First-principles data

Within r²SCAN on HSE06 geometries, a substitutional Mn atom in Ge-I (at the measured lattice, charge -2, spin 5/2, about Td symmetry) is found to have a total germanium spin population of 0.56 electrons and a total manganese spin population of 4.44 electrons. Ge on La's site next to a vacancy of La in hexagonal La2O3 (P-3m1) (charge -1, spin 1/2, about C1 symmetry) was studied in DD-PBE0 on HSE06 geometries (remark: this charge is never the stable one), where its total germanium spin population equals 0.00 electrons, its total lanthanum spin population equals -0.01 electrons and its total oxygen spin population equals 1.01 electrons.